Computed values

Compound, Symmetry, Functional, Result
ScCoC2, P4/nmm, r2SCAN meta-GGA, NN C–C separation 1.41 Å; d_NN(Co–C) 1.99 Å; d_NN(Sc–C) 2.20 Å
Y2MoO6, C2/c, r2SCAN meta-GGA, d_NN(Mo–O) 1.79 Å; d_NN(Y–O) 2.17 Å
monoclinic AlGaO3, -, r2SCAN meta-GGA, d_NN(Ga–O) 1.83 Å; d_NN(Al–O) 1.85 Å
barium neodymium manganese oxide BaNd2Mn2O7, "I4/mmm, tetragonal", r2SCAN+U, d_NN(Mn–O) 1.96 Å; d_NN(Nd–O) 2.30 Å; d_NN(Ba–O) 2.76 Å